RPBE//rev-vdW-DF2 run on surface reaction SiHF2_ads → SiF2_ads + H_ads on single-crystal Ru(0001) finished: forward activation barrier from the adsorbed reactant = 0.03 eV
RPBE//rev-vdW-DF2 run on surface reaction Al(CH3)3I_ads → Al(CH3)3_ads + I_ads on single-crystal Mo(111) finished: forward activation barrier from the adsorbed reactant = 0.24 eV